At the DFT (PBEsol) level, interstitial O impurity at the asymmetric Σ75 grain boundary (3 -4 0)/(2 -11 10) of bcc Mo, misorientation angle 52.2° (site ranked 58 of 142 from the most stable by a learned potential, 0.67 solute atoms per nm²) (remark: not checked against measurements; it moved off that site as it relaxed) shows a segregation energy from its most stable site in bulk Mo (negative if bound) of -2.23 eV.